ωB97X-D3(BJ) predicts that the transition state of the gas-phase reaction Ru(tmm)(CO)2 + HOSiH2OSiH2OH → RuH(OSiH2OSiH2OH)(tmm)(CO)2 (singlet path; second reactant: a molecular model of a pair of neighbouring silanols; surface modeled: silica; tmm: trimethylenemethane) has a magnitude of the imaginary frequency of 947 cm-1, a C-H distance (additional bond between the two reactants) of 1.82 Å, a C-H Mayer bond order (additional bond between the two reactants) of 0.13 and a total Hirshfeld charge on the first reactant's atoms of 0.28 e.

ωB97X-D3(BJ) predicts that the transition state of the gas-phase reaction HfI4 + Si(NH2)(OSiH3)3 → Hf(NHSi(OSiH3)3)I3 + HI (singlet path; second reactant: a molecular model of an amino group on oxide; surface modeled: silicon oxynitride) (remark: another of the model's groups binds in the highest saddle, which may lie too low) has a magnitude of the imaginary frequency of 415 cm-1, a Hf-O distance (additional bond between the two reactants) of 2.28 Å, a Hf-O Mayer bond order (additional bond between the two reactants) of 0.35 and a total Hirshfeld charge on the first reactant's atoms of 0.06 e.

ωB97X-D3(BJ) gives the transition state of the gas-phase silylation Pt(MeCp)(CH3)3 + Si2H6 → Pt(MeCp)(SiH3)(CH3)2 + SiH3CH3 (singlet PES) a magnitude of the imaginary frequency of 282 cm-1, a Pt-Si distance (additional bond between the two reactants) of 2.24 Å, a Pt-Si Mayer bond order (additional bond between the two reactants) of 0.72, a Pt-H distance (additional bond between the two reactants) of 1.91 Å, a Pt-H Mayer bond order (additional bond between the two reactants) of 0.26 and a total Hirshfeld charge on the first reactant's atoms of -0.01 e.

ωB97X-D3(BJ) predicts that the gas-phase transition state leading from SiCl(CH3)3 + Si(CH3)(OSiH3)3 to Si(CH3)4 + SiCl(OSiH3)3 (singlet path, step 1 of 2; second reactant: a molecular model of a methyl; surface modeled: a low-k organosilicate) (remark: another of the model's groups binds in the highest saddle, which may lie too low) has a magnitude of the imaginary frequency of 184 cm-1, a Si-H distance (additional bond between the two reactants) of 1.88 Å, a Si-H Mayer bond order (additional bond between the two reactants) of 0.19, a Cl-H distance (additional bond between the two reactants) of 2.02 Å, a Cl-H Mayer bond order (additional bond between the two reactants) of 0.17 and a total Hirshfeld charge on the first reactant's atoms of -0.01 e.

ωB97X-D3(BJ) gives the transition state of the gas-phase reaction HfCpCl3 + SiH3NHSiH3 → Hf(N(SiH3)2)Cl3 + CpH (singlet path; second reactant: a molecular model of an imide bridge; surface modeled: silicon nitride) (remark: another of the model's groups binds in the highest saddle, which may lie too low) a magnitude of the imaginary frequency of 1279 cm-1, a Hf-Si distance (additional bond between the two reactants) of 2.95 Å, a Hf-Si Mayer bond order (additional bond between the two reactants) of 0.21, a Hf-H distance (additional bond between the two reactants) of 2.47 Å, a Hf-H Mayer bond order (additional bond between the two reactants) of 0.15 and a total Hirshfeld charge on the first reactant's atoms of -0.02 e.

ωB97X-D3(BJ) gives the transition state of the gas-phase silylation Ir(C2H4)2Cp + SiH4 → Ir(C2H4)2(SiH3) + CpH (S = 0 pathway, step 2 of 2) a magnitude of the imaginary frequency of 640 cm-1, a Ir-H distance (additional bond between the two reactants) of 1.59 Å, a Ir-H Mayer bond order (additional bond between the two reactants) of 0.65 and a total Hirshfeld charge on the first reactant's atoms of 0.00 e.

ωB97X-D3(BJ) predicts that the first-order saddle point on the gas-phase protolysis pathway from SiH2Cl2 + (CH3)2NNH2 to SiH2ClNHN(CH3)2 + HCl (singlet PES) has a magnitude of the imaginary frequency of 126 cm-1 and a total Hirshfeld charge on the first reactant's atoms of -0.27 e.

ωB97X-D3(BJ) predicts that the activated complex in the gas-phase addition reaction between WOCl4 and BCl3 that gives W(BCl2O)Cl5 (S = 0 pathway, step 1 of 2) has a magnitude of the imaginary frequency of 213 cm-1 and a total Hirshfeld charge on the first reactant's atoms of -0.04 e.

ωB97X-D3(BJ) predicts that the gas-phase transition state leading from Rh(CH2CHCH2)(CO)2 and H2 to the oxidative-addition product RhH2(CH2CHCH2)(CO)2 (S = 0 pathway, step 1 of 2) has a magnitude of the imaginary frequency of 94 cm-1 and a total Hirshfeld charge on the first reactant's atoms of 0.00 e.

ωB97X-V predicts that the saddle point for the gas-phase MoF5 + Si2H6 → MoHF4 + SiH3SiH2F ligand-exchange reaction (doublet pathway) has a magnitude of the imaginary frequency of 333 cm-1, a Mo-Si distance (additional bond between the two reactants) of 3.01 Å, a Mo-Si Mayer bond order (additional bond between the two reactants) of 0.22, a total Hirshfeld charge on the first reactant's atoms of -0.05 e and a net spin population on the first reactant's atoms of 0.99.

ωB97X-D3(BJ) gives the saddle point for the gas-phase WOCl4 + Si2H6 → WH(O)Cl3 + SiH3SiH2Cl ligand-exchange reaction (singlet PES) a magnitude of the imaginary frequency of 139 cm-1, a W-Si distance (additional bond between the two reactants) of 3.12 Å, a W-Si Mayer bond order (additional bond between the two reactants) of 0.19 and a total Hirshfeld charge on the first reactant's atoms of -0.01 e.

ωB97X-D3(BJ) gives the transition state of the gas-phase protolysis CoCp2 + HI → CoCpI + CpH (quartet path) a magnitude of the imaginary frequency of 84 cm-1, a total Hirshfeld charge on the first reactant's atoms of -0.01 e and a net spin population on the first reactant's atoms of 2.96.

ωB97X-D3(BJ) gives the transition state of the gas-phase ligand exchange Rh(CH2CHCH2)3 + SiH3N(CH3)2 → Rh(CH2CHCH2)2(N(CH3)2) + SiH3CH2CHCH2 (singlet path, step 1 of 2) a magnitude of the imaginary frequency of 237 cm-1 and a total Hirshfeld charge on the first reactant's atoms of 0.16 e.

ωB97X-D3(BJ) predicts that the transition state of the gas-phase ligand exchange MoOCl3 + Si2H6 → MoH(O)Cl2 + SiH3SiH2Cl (doublet path) has a magnitude of the imaginary frequency of 230 cm-1, a Mo-Si distance (additional bond between the two reactants) of 3.10 Å, a Mo-Si Mayer bond order (additional bond between the two reactants) of 0.25, a total Hirshfeld charge on the first reactant's atoms of -0.07 e and a net spin population on the first reactant's atoms of 0.99.

ωB97X-D3(BJ) gives the transition state of the gas-phase abstraction SiH2(CH3)2 + OH → SiH2(CH2)(CH3) + H2O (doublet path) a magnitude of the imaginary frequency of 812 cm-1, a total Hirshfeld charge on the first reactant's atoms of 0.07 e and a net spin population on the first reactant's atoms of 0.36.

ωB97X-D3(BJ) gives the first-order saddle point on the gas-phase protolysis pathway from GeH4 + HCOOH to GeH3OCHO + H2 (singlet PES) a magnitude of the imaginary frequency of 976 cm-1, a Ge-H distance (additional bond between the two reactants) of 2.28 Å, a Ge-H Mayer bond order (additional bond between the two reactants) of 0.14 and a total Hirshfeld charge on the first reactant's atoms of 0.12 e.

ωB97X-D3(BJ) predicts that the transition state of the gas-phase ligand exchange MoH2Cp2 + AlCl3 → MoH2CpCl + AlCpCl2 (singlet path, step 1 of 2) has a magnitude of the imaginary frequency of 172 cm-1 and a total Hirshfeld charge on the first reactant's atoms of 0.38 e.

ωB97X-D3(BJ) predicts that the saddle point for the gas-phase MoO2Br2 + Si2H6 → MoH(O)2Br + SiH3SiH2Br ligand-exchange reaction (singlet PES) has a magnitude of the imaginary frequency of 208 cm-1, a Mo-Si distance (additional bond between the two reactants) of 3.20 Å, a Mo-Si Mayer bond order (additional bond between the two reactants) of 0.20 and a total Hirshfeld charge on the first reactant's atoms of -0.05 e.

ωB97X-D3(BJ) gives the saddle point for the gas-phase MoCl5 + Si2H6 → MoHCl4 + SiH3SiH2Cl ligand-exchange reaction (doublet pathway) a magnitude of the imaginary frequency of 136 cm-1, a Mo-Si distance (additional bond between the two reactants) of 3.07 Å, a Mo-Si Mayer bond order (additional bond between the two reactants) of 0.26, a total Hirshfeld charge on the first reactant's atoms of -0.01 e and a net spin population on the first reactant's atoms of 1.01.

ωB97X-D3(BJ) predicts that the saddle point for the gas-phase TaI5 + Al(C2H5)3 → Ta(C2H5)I4 + Al(C2H5)2I ligand-exchange reaction (singlet PES) has a magnitude of the imaginary frequency of 286 cm-1 and a total Hirshfeld charge on the first reactant's atoms of 0.09 e.

ωB97X-D3(BJ) gives the transition state of the gas-phase ligand exchange Ir(acac)(CO)2 + SiH2I2 → IrI(CO)2 + SiH2IOC(CH3)(CHC(CH3)(O)) (singlet path, step 1 of 2; acac: acetylacetonate) a magnitude of the imaginary frequency of 57 cm-1 and a total Hirshfeld charge on the first reactant's atoms of 0.08 e.

ωB97X-D3(BJ) gives the transition state of the gas-phase ligand exchange SnCl2 + Si2H6 → SnHCl + SiH3SiH2Cl (singlet path) a magnitude of the imaginary frequency of 314 cm-1, a Sn-Si distance (additional bond between the two reactants) of 3.23 Å, a Sn-Si Mayer bond order (additional bond between the two reactants) of 0.18 and a total Hirshfeld charge on the first reactant's atoms of 0.06 e.

ωB97X-D3(BJ) predicts that the saddle point for the gas-phase Al(CH3)2Cl + Si2H6 → AlH(CH3)Cl + CH3SiH2SiH3 ligand-exchange reaction (singlet PES) has a magnitude of the imaginary frequency of 351 cm-1, a Al-Si distance (additional bond between the two reactants) of 2.60 Å, a Al-Si Mayer bond order (additional bond between the two reactants) of 0.29 and a total Hirshfeld charge on the first reactant's atoms of 0.03 e.

ωB97X-D3(BJ) gives the gas-phase transition state leading from MoCl5 + Si(CH3)(OSiH3)3 to Mo(CH3)Cl4 + SiCl(OSiH3)3 (doublet path; second reactant: a molecular model of a methyl; surface modeled: a low-k organosilicate) a magnitude of the imaginary frequency of 107 cm-1, a total Hirshfeld charge on the first reactant's atoms of -0.16 e and a net spin population on the first reactant's atoms of 1.01.